Calculated properties

AgBaSi3 [I4mm, #107] / r²SCAN / c-axis resistivity–mean free path product: 64.61 10⁻¹⁶ Ω m²